Q: What does HSE06 give for the (10-10) surface of Ti2Al (space group P-62m) (17.3 Å film)?
A: The calculated energy band gap is 0.00 eV.